Computed values

Formula & Space group & System & Functional & Remark & Result \\
\hline
NaSr2TlCl6 & R3 & Sc substituting for Sr (site 2 of 2), 1 in 8 & MVS & - & total magnetization of the cell 0.992 μB; maximum spin magnetic moment on a single atom 0.723 μB \\
melilite-type MgSr$_{2}$Si$_{2}$O$_{7}$ & - & rubidium on the strontium site (RbSr), substitution level 1/8 & PBEsol & - & total magnetization of the cell 1 μB; maximum spin magnetic moment on a single atom 0.078 μB \\
KSb$_{4}$F$_{13}$ & I$\bar{4}$, #82 & neutral antimony vacancy (VSb), cell size N$_{atoms}$ = 36 & LDA & - & total magnetization of the cell 1 μB; maximum spin magnetic moment on a single atom 0.588 μB \\
Lu2Sn2O7 & Fd-3m & Sr substituting for Lu, 1 in 8 & PBEsol & doubtful: the moment doesn't fit the electron count, so bands are partly filled on this k-mesh & total magnetization of the cell 0.573 μB; maximum spin magnetic moment on a single atom 0.029 μB \\
Cs$_{5}$HBr$_{4}$ & Fmmm, #69 & selenium on the bromine site (SeBr) (site 2 of 2), substitution level 1/12 & HSE06 & doubtful & total magnetization of the cell 1 μB \\
lanthanum scandium oxide LaSc$_{3}$O$_{6}$ & R3, #146 & neutral lanthanum vacancy (VLa), cell size N$_{atoms}$ = 40 & r2SCAN & - & total magnetization of the cell 3 μB; maximum spin magnetic moment on a single atom 0.641 μB \\
zirconium iron germanide ZrFe$_{3}$Ge$_{2}$ & P6$_{3}$/mmc, #194 & neutral iron vacancy (VFe) (14-fold site), cell size N$_{atoms}$ = 36 & r2SCAN & doubtful & total magnetization of the cell 38.84 μB \\
wurtz-stannite FeCu$_{2}$SiS$_{4}$ & - & germanium on the silicon site (GeSi), substitution level 1/4 & WC & - & total magnetization of the cell 16 μB; maximum spin magnetic moment on a single atom 3.065 μB \\